Simulation summary

- Rb2TeO3 (C2/m): r2SCAN calculated density 4.10 g/cm³
- BaLaCoTaO6 (Cm): r2SCAN+U calculated density 7.67 g/cm³
- PtRh5S8 (F-43m): r2SCAN calculated density 6.74 g/cm³
- Sr2Mg12In7 (P-3): r2SCAN (remark: elastically unstable) calculated density 3.88 g/cm³